Calculated properties

Ba2BiTaO6 [R-3], +0.8% biaxial strain in the (0001) plane | r²SCAN | mean electron effective mass 0.52 electron masses
Ba₂HfZrO₆ [P4/mmm], under an applied pressure of 6 GPa | GGA-PBE | mean electron effective mass 0.49 electron masses
BaSrZr₂O₆ [Amm2], +2.25% [100]/[010] shear strain | GGA-PBE | mean electron effective mass 0.54 electron masses
CdGeO₃ [R3̄c], +2% (0001) biaxial strain | r²SCAN | mean electron effective mass 0.19 electron masses
KRbInAgCl6 [F-43m] | mBJ | mean electron effective mass 0.41 electron masses
beta-Ge₃N₄, +1.2% (0001) biaxial strain | WC | mean electron effective mass 0.22 electron masses
Ga₄NP₃ [P4̄m2], +6.75% [100]/[001] shear strain | GGA-PBE | mean electron effective mass 0.08 electron masses
KLaTi₂O₆ [P4/mmm] | r²SCAN | mean electron effective mass 0.64 electron masses
brucite-type CdH₂O₂ | LDA | mean electron effective mass 0.31 electron masses
BeZnSeTe [P3m1] | GLLB-SC | mean electron effective mass 0.52 electron masses
Nb2O5 [Pmm2] | GGA-PBEsol | mean electron effective mass 0.56 electron masses [experiment: Nb2O5 (phase not stated): electron mass = 3 m_e (density-of-states)]
InScGaAlO₆ [R3], +1.5% axial strain in the [0001] direction | rSCAN | mean electron effective mass 0.36 electron masses
BeZn₃O₄ [P3m1] | GGA-PBE | mean electron effective mass 0.25 electron masses
Cd2BeSe3 [P3m1] | LDA | mean electron effective mass 0.10 electron masses
Al₂TaNbN₄O₂ [P1] | GGA-PBE | mean electron effective mass 3.01 electron masses
LuYTa2O8 [C2] | GGA-PBEsol (remark: doubtful) | mean electron effective mass 1.40 electron masses
K₆ZnS₄ [P6₃mc], +1.5% axial strain in the [112̄0] direction | GGA-PBEsol | mean electron effective mass 0.35 electron masses
BaCaSn₂O₆ [Amm2] | GGA-PBEsol | mean electron effective mass 0.26 electron masses
Tl₂InCl₃ [Cmmm] | WC (remark: doubtful) | mean electron effective mass 0.19 electron masses
PbAl2ZrO6 [R32] | GGA-PBE | mean electron effective mass 1.31 electron masses
SrAl₂ZrO₆ [R32] | GGA-PBE | mean electron effective mass 1.47 electron masses
Sr₃HfSn₂O₉ [P4/mmm], constrained to the Sr₃HfTi₂O₉ lattice | GGA-PBEsol | mean electron effective mass 0.31 electron masses
Sc₂InN₃ [Immm], -3% uniaxial deformation along [010], cell otherwise fixed | GGA-PBE | mean electron effective mass 0.42 electron masses
Al₂Se₃ [R3], +2.25% (0001) biaxial strain | PBE+D4 | mean electron effective mass 0.18 electron masses
alpha-PbO [P4/nmm] | rVV10 | mean electron effective mass 0.25 electron masses
MoWS₄, 2D sheet | LAK | mean electron effective mass 0.41 electron masses
BaSrTi₂O₆ [P4/mmm] | GGA-PBEsol | mean electron effective mass 0.55 electron masses
Ge₂SSe [Pmn2₁] | GGA-PBE | mean electron effective mass 0.28 electron masses
Ga₅AlPAs₅ [P3m1], +0.5% axial strain in the [11̄00] direction | GGA-PBE | mean electron effective mass 0.05 electron masses
TiWO₅ [Pm], under an applied pressure of 5 GPa | GGA-PBEsol (remark: doubtful) | mean electron effective mass 0.69 electron masses
GeSi₂N₄ [Pm], +0.75% (100) biaxial strain | GFN1-xTB (tight binding) (remark: doubtful) | mean electron effective mass 0.83 electron masses
Mg₂CdZn₃O₆ [P3m1], -2.4% (112̄0) biaxial strain | GGA-PBEsol | mean electron effective mass 0.25 electron masses